Calculated properties

trigonal TlHfTe₂ (P3̄m1) was studied in r²SCAN, where its volume equals 30.7 A^3/atom. defect chalcopyrite ZnGa₂Se₄ (I4̄) was studied in r²SCAN, where its E_f equals -0.77 eV per atom. hexagonal CsLa₃Te₄ (P6₃/mmc) was studied in r2SCAN+rVV10, where its volume equals 38.0 A^3/atom. trigonal Sc₂IrO₆ (P321) was studied in r²SCAN, where its volume equals 11.7 A^3/atom. tetragonal TaCo₂Al₅ (I4/mmm) was studied in r²SCAN, where its current spin polarization (I_maj − I_min)/(I_maj + I_min) equals 0.00 %, its minimum directional plasma frequency equals 1.74 eV, its highest Drude plasma frequency along any direction equals 2.00 eV, its resistivity scaling figure of merit ρ0 × λ equals 57.3 10⁻¹⁶ Ω m², its ρ0λ along the optimal transport axis equals 44.5 10⁻¹⁶ Ω m² and its resistivity × electron MFP, worst axis equals 66.9 10⁻¹⁶ Ω m². Within r²SCAN, LiTi3O6 (Cm) is found to have a volume of 10.2 A^3/atom. tetragonal HfZr₂Ge₂ (P4/mbm) was studied in r²SCAN, where its second-highest principal plasma energy divided by the highest equals 0.85, its fraction of incident solar radiation absorbed by a flat surface equals 49 %, its luminous transmittance in daylight (10 nm film) equals 26 %, its quasi-static Q_LSPR (−ε1/ε2) at 633 nm equals 0.00, its reflectivity at 633 nm equals 46 % and its absolute reflectance anisotropy between polarizations at 633 nm equals 1 points. Within r²SCAN, O3-NaTiO₂ (R3̄m) (remark: the magnetic order is undecided) is found to have a magnetic moment per atom of 0.00 Bohr magnetons per atom. orthorhombic ZnAs (Pbca) was studied in AMSET without the carriers' screening of phonons (r2SCAN's bands fitted to HSE06's, with spin-orbit coupling), where its n-type carrier mobility at 600 K computed with AMSET equals 180 cm2/V·s, its maximum n-type power factor at 600 K (AMSET) equals 51.4 μW/(cm K²), its Seebeck coefficient calculated with AMSET at 600 K and an electron concentration of 10¹⁹ cm⁻³ equals -343 μV/K, its peak n-type ZT at 600 K with an assumed lattice thermal conductivity equals 1.53, its electron drift mobility along the second-best axis at T = 600 K from AMSET equals 180 cm2/V·s and its intrinsic electron–polar-phonon scattering rate at 600 K equals 39.2 per ps. ZrVO4 (P2/c) was studied in r²SCAN, where its highest magnetic moment on any atom equals 0.75 μ_B, its saturation magnetization equals 0.00 T and its energetic preference for ferromagnetism over the lowest-lying alternative ordering equals -1 meV per magnetic atom. tetragonal In₂SnSe (I4̄2d) was studied in HSE06 with spin-orbit coupling where it matters, at 300 K, where its hole density-of-states effective mass (HSE06) equals 0.86 m0. Within GGA-PBEsol, orthorhombic HfZnAl (Imma) is found to have a density of 9.21 g cm⁻³, a decomposition energy (negative if stable) of -9 meV/atom and a total density of states (TDOS) at EF of 0.68 per eV per atom. tetragonal ordered Cd₀.₂Zn₀.₈Te (I4̄) (temperature: 600, bands: hse06, carriers: electrons, doping: 19) was studied in strained cells' stresses (r2SCAN), where its longitudinal elastic constant supplied to AMSET equals 77 GPa. Within r²SCAN, monoclinic CaCe₂N₃ (C2/m) is found to have a highest magnetic moment on any atom of 0.48 μ_B, a saturation magnetization of 0.12 T, an absolute value of the spin polarization at EF of 93 % and an energetic preference for ferromagnetism over the lowest-lying alternative ordering of 7 meV per magnetic atom. Within r2SCAN+DMFT at 600 K with a fixed double counting, full-Heusler Co₂MnSi is found to have a paramagnetic-state power factor at 600 K from dynamical mean-field theory of 3.7 μW/(cm K²) and an electronic thermal conductivity κe in the paramagnetic state at 600 K from DMFT of 9.3 W m⁻¹ K⁻¹. Within r²SCAN, tetragonal TbCuOSe (P4/nmm) is found to have a density of 8.02 g cm⁻³ and a decomposition energy (negative if stable) of 6 meV/atom.